Computed values

According to PBEsol, randomly placed I atoms on W sites in W (Im-3m) (6.0 per 100 lattice sites) has a typical I–I nearest-neighbor distance of 3.37 angstrom, a typical nearest-neighbor distance from I to W of 2.71 angstrom and a typical W–W nearest-neighbor distance of 2.69 angstrom. At the PBEsol level, random substitution of ruthenium by iodine in Ru (P63/mmc, hexagonal) (6.2 for every 100 atomic sites of the perfect crystal) shows a typical I–I nearest-neighbor distance of 3.67 angstrom, a typical nearest-neighbor distance from I to Ru of 2.65 angstrom and a typical Ru–Ru nearest-neighbor distance of 2.59 angstrom.